Cr₆AgSe₈ (chromium silver selenide) (R3̄); r²SCAN; mean atomic volume 18.3 Å^3/atom